DFT results

amorphous SiO2 with 4.1 OH/nm², HfI4 adsorbed on a full inhibitor layer of bis(dimethylamino)dimethylsilane (bound by SiMe2(NMe2)2 + H* → SiC4H12N* + C2H7N; 2.1 per nm²), less one molecule per cell,, supercell area 1.45 nm², p_gas = 10 Pa by transition-state theory on rev-vdW-DF2//r2SCAN+rVV10 (remark: not checked against measurements; one patch of a glass that a learned potential made; the reference layer relaxed to a lower form; the slab has a lower form; with estimated vibrations) -> log10 of the equilibrium fractional coverage by the intact molecule, ignoring reactions (250 °C) -9.1